At the r2SCAN meta-GGA level, KLi2SbSe4(100) surface [I-42m, #121] (7.0 Å thick layer) shows a surface energy of 0.24 J/m².

At the PET-OMat-S (machine-learned potential) level, a neutral Al-on-Co antisite (site 4 of 4) in TiNbCo8Al2 [P3m1] (36-atom cell, from the pure elements) shows a formation energy of -0.50 eV.

At the r2SCAN+rVV10 level, Co2ZnAl3 [P4/mmm, #123] shows a magnetic moment of 0.20 μB per atom.

At the HISS level, the (11-20) surface of LiBa2CuP2 [P-6m2] (10.7 Å film) shows a calculated smallest direct gap of 1.583 eV.